Calculated properties

Si-site Ga complexed with a Si vacancy in zincblende Si0.5Ge0.5 (an ordered alloy, charge 0, spin 1/2, about C1 symmetry, nucleus: Ge with 3 Si at 2.42 to 2.51 Å, 3.71 Å from the atom with the most spin) was studied in HSE06 (remark: rough, as it's sensitive to the k-mesh; the isotropic part lacks core polarization), where its isotropic hyperfine coupling A_iso of the ⁷³Ge nucleus equals -23.9 MHz and its ⁷³Ge dipolar hyperfine constant T (A∥ = a_iso + 2T) equals -1.76 MHz.
Within r2SCAN, Al-site Re in ScAl [Pm-3m] (element-rich limits at μ_i = μ_i(pure element) or where a vacancy formation energy reaches zero, other compounds neglected) (remark: not checked against measurements) is found to have a solution energy of Re under Sc-rich conditions, relative to bulk Re of -1.23 eV and a solution energy of Re under Al-rich conditions, relative to bulk Re of -0.25 eV.
The etch step *Zn + *SH + HF(g) + HF(g) → *Zn-F + HF(g) + H2S(g) (HF turning SH into H2S, with a second HF as the proton's relay) on zinc-blende ZnS(110), one H2S per outermost Zn, one in three present as SH + H (1.22 nm² supercell) was studied in HSE06-D3(BJ)//r2SCAN+rVV10 (remark: not checked against measurements; a lower path may exist; the products lie above the transition state; the reference surface relaxed to a lower form; the saddle covers only part of the step), where its intrinsic barrier from the adsorbed state equals 0.92 eV and its relative energy of the transition state, with the separated reactants as zero equals 0.00 eV.
acac ligand detachment from Ir(acac)3* to give Ir(acac)2* + acac* on Ir(111) with Si preadsorbed at 7.4 × 10¹⁴ atoms/cm² (1.61 nm² cell, acac: acetylacetonate) was studied in optB88-vdW//rev-vdW-DF2 (remark: the same calculation in rev-vdW-DF2 missed its lab check on clean surfaces' barriers; DFT didn't follow the whole path), where its energy barrier for the surface reaction from the adsorbed initial state equals 1.38 eV and its transition-state level on the energy profile, with the gas-phase reactant as zero equals -0.93 eV.
The reaction O-SiH2I* + N2O → O-SiHI(OH)* + N2 (oxidant's insertion; following O-H* + SiH2I2 → O-SiH2I* + HI; the grafted Si is bonded to one O of the surface) on OH-terminated α-cristobalite SiO2(101) with 4.9 OH nm⁻² as single silanols (cell area 1.63 nm²) was studied in HSE06-D3(BJ)//r2SCAN+rVV10, where its calculated thin-slab band gap with surface states for the starting surface equals 6.29 eV, its slab HOMO energy vs. vacuum before reaction equals -7.60 eV, its vacuum-referenced LUMO level of the slab prior to the reaction equals -1.30 eV, its calculated E_LUMO − E_HOMO of the thin slab in the TS configuration (surface states counted) equals 2.90 eV, its calculated thin-slab E_g including surface states after reaction and desorption of any gaseous byproduct equals 6.54 eV and its highest occupied level of the slab relative to the vacuum level after the reaction and removal of any gaseous product equals -7.93 eV.
Within rev-vdW-DF2, CH3CH2I adsorbed on Ru(0001) precovered with 1.9 (Cp) per nm² (1.59 nm² cell) (remark: this method missed its lab check on clean surfaces; the clean surface's cell may differ in width) is found to have an E_ads − E_ads(clean surface), positive if weaker of 0.17 eV.
Within DD-r2SCAN, Ga-site Zn complexed with an O vacancy in β-Ga2O3 (minimum-energy configuration at every charge state) (remark: not checked against measurements) is found to have a relaxation volume in charge state -1 with the Fermi level at the valence band maximum of -0.2 Å^3, a relaxation volume in charge state -1 with the Fermi level at the conduction band minimum of -7.4 Å^3, a sensitivity of the defect formation energy to biaxial tensile strain in the (001) plane, charge state -1, electron chemical potential at the VBM of 44 meV/% and a dE^f/dε under [100] uniaxial tension, charge state -1, E_F = E_V of -40 meV/%.
Within rev-vdW-DF2, an ordered monolayer of the thiol C12H26S (R-SH → RS* + ½ H2, R = dodecyl) on theta-TaN(0001) terminated by Ta (areal density 5.38 nm⁻², 2-molecule supercell) (remark: this kind of calculation missed its lab check) is found to have a z_max(molecules) − z_max(uncoated surface), excluding H atoms of 15.9 Å.
Within LDA, polar orthorhombic (Pca21) HfO2 with In on 6.25% of the cation sites and compensating vacancies on 1.56% of the O sites ((111) film at 0% biaxial strain, one quasi-random Hf30In2O63 cell, lowest unconstrained path found for polarization reversal in 32 formula units) (remark: not checked against measurements) is found to have a ferroelectric switching barrier of 56.3 meV per formula unit.
Within a mean-field microkinetic model on r2SCAN+rVV10//rev-vdW-DF2 (worse than guessing on published processes), thermal ALD, film: Ti5Si3, starting surface: Ti5Si3(0001), mixed Si/Ti termination, pulse sequence: TiF4, SiH3Cl (doses: 10 Pa for 2 s then 100 Pa for 10 s, with 5 s purges) (remark: this model missed its lab check; some by-products' volatility is assumed; self-limited growth, off the film's composition) is found to have a net growth per cycle (GPC) of Si at 300 °C of 3.1 atoms/nm² and a net growth per cycle (GPC) of Ti at 300 °C of 1.6 atoms/nm².
Al-site Cr in wurtzite AlN (charge +2, spin 1/2, about Cs symmetry, nucleus: Cr with 4 N at 1.79 to 1.81 Å, part of the defect and with the most spin) was studied in PBEsol on HSE06 geometries (remark: not checked against measurements), where its ⁵³Cr quadrupole coupling constant equals -26.0 MHz.
Within r2SCAN+rVV10, the etch step (*Si)(*SiH)2SiBr + Br(g) → (*SiH)2SiBr2 + *Si• (Br• breaking the Si-Si back bond) on Si(110), with one H on each top Si atom (1.25 nm² cell) (remark: this method missed its lab check on barriers; a barrierless path may exist; a lower path may exist; semilocal DFT tends to lower or remove radicals' barriers; the etchant has already bound at the start; the saddle may be that of another motion) is found to have an E_TS − E_intermediate of 0.38 eV.